Calculated properties

adsorbed C$_2$H$_6$ on clean InP(110), molecular adsorption, coverage 0.68 nm⁻²
functional: r2SCAN+rVV10
shortest nonbonded distance from adsorbate H to surface In: 2.61 Å
largest change in C-H bond length on adsorption: 0.008 Å
largest change in C-C bond length on adsorption: -0.002 Å